Calculated properties

LaVO4 (lanthanum orthovanadate) (space group P4/nbm), under 1.5 GPa pressure by SCAN+rVV10 => enthalpy relative to the I41/amd structure 35.32 meV/atom